DFT results

rutile TiO2 (space group P42/mnm, #136), substitutional Tc on the Ti site, charge -1, spin 1, about D2h symmetry, nucleus: Ti with 6 O at 1.92 to 1.98 Å, 3.6 Å from the atom with the most spin, mean of 4 alike / PBEsol on HSE06 geometries (remark: hardly checked against measurements for such a metal; much of the isotropic part may be the PAW potential's error; the orbital term is left out, and may be large) / isotropic part of the ⁴⁷Ti hyperfine tensor: 0.35 MHz